Calculations on LiGdHg$_{7}$Cd$_{7}$Te$_{8}$Se$_{8}$ (space group P1) with r2SCAN+rVV10 (remark: the magnetic order is undecided) yield a largest atomic magnetic moment of 6.99 μB, a magnetic polarization J of 0.08 T and an E(lowest non-FM order) − E(FM) of 0.0 meV per magnetic atom.
Calculations on CsHfVO$_{5}$ (space group Pna2$_{1}$) with r2SCAN yield a G of 41 GPa and an E of 102 GPa.